| Crystal | Symmetry | Functional | Result |
|---|---|---|---|
| haydeeite (Cu3Mg(OH)6Cl2) | - | PBEsol | magnitude of the largest tight-binding hopping matrix element of the frontier d bands 0.072 eV; energy spread of the frontier d-orbital levels 0.00 eV; frontier d-band width 0.75 eV; dimension of the network formed by the dominant hoppings t_ij 2 |
| CuBrCl | Cmc21 | PBEsol | magnitude of the largest tight-binding hopping matrix element of the frontier d bands 0.129 eV; energy spread of the frontier d-orbital levels 0.00 eV; W (frontier d-orbital bandwidth) 0.96 eV; dimension of the network formed by the dominant hoppings t_ij 1 |